formula & system & functional & remark & result \\
\hline
reaction Ru(cymene)(chd)* → Ru(cyclo[C(CH(CH3)2)CHCHC(CH2)CHCH])(chd)* + H* on Ru(0001) precovered with 5.0 H per nm² & 1.59 nm² cell, chd: 1,3-cyclohexadiene, cymene: p-cymene & harmonic transition-state theory on r²SCAN+rVV10//rev-vdW-DF2 & the same calculation in rev-vdW-DF2 missed its lab check on clean surfaces' barriers; the search may have missed a lower arrangement of the layer; may be too fast, as any rise to the separated fragments isn't counted & log10 k$_f$(200 °C) in s⁻¹ 10.4; log10 k$_f$(300 °C) in s⁻¹ 10.9; log10 k$_f$(400 °C) in s⁻¹ 11.3 \\
the reaction Mo(CO)4* → Mo(CO)3* + CO* on Mo(110) & - & harmonic transition-state theory on optB88-vdW//rev-vdW-DF2 & the same calculation in rev-vdW-DF2 missed its lab check on barriers & log10 k$_f$(200 °C) in s⁻¹ 11.2; log10 k$_f$(300 °C) in s⁻¹ 11.5; log10 k$_f$(400 °C) in s⁻¹ 11.8; log10 of the reverse rate constant in s⁻¹ at 300 °C, per site at unit coverages 8.0 \\